First-principles data

With DD-RSH-CAM, we obtain for the point defect As_i in cubic scandium sesquioxide [Ia-3, cubic] (remark: a lower state may be missing; a further charge may be stable; this method missed its lab check) a highest stable charge state of 5 e. With r2SCAN with HSE06 band edges, we obtain for the point defect Ca_Ga in β-gallium sesquioxide (4i site, CN = 6 (O), mean d = 2.00 Å) (remark: a further charge may be stable; this method missed its lab check) a highest stable charge state of 0.00 e and a lowest thermodynamically stable charge state of -1 e. Calculations on the point defect Y_Ba in tetragonal barium metatitanate with DD-RSH-CAM (remark: the perfect host is probably unstable at 0 K; a further charge may be stable; this method missed its lab check) yield a highest stable charge state of 1 e and a lowest thermodynamically stable charge state of 0.00 e. Calculations on the point defect Ag_Sc in Al7 N8 Sc1 [Cm, monoclinic] (ordered phase of the alloy) with HSE06 (remark: a charge may not be stable; the carriers may be the host's own) yield a highest stable charge state of 4 e. With DD-RSH-CAM, we obtain for the point defect Ni_Si in Ge1 Si3 [P-4m2, tetragonal] (ordered alloy, 1c site with 4 Si nearest neighbors at an average distance of 2.36 Å) (remark: a further charge may be stable; this method missed its lab check) a highest stable charge state of 0.00 e. With HSE06, we obtain for the point defect Zr_Mo in 2H-moly disulfide a highest stable charge state of 0.00 e and a lowest thermodynamically stable charge state of -2 e. With HSE06, we obtain for the point defect Au_i in 2H-tungsten(IV) selenide [P63/mmc, hexagonal] (remark: a lower state may be missing; this method missed its lab check) a highest stable charge state of 1 e and a lowest thermodynamically stable charge state of -1 e. With HSE06, we obtain for the point defect H_O in rock-salt magnesium monoxide (remark: a further charge may be stable; this method missed its lab check) a highest stable charge state of 1 e and a lowest thermodynamically stable charge state of 0.00 e.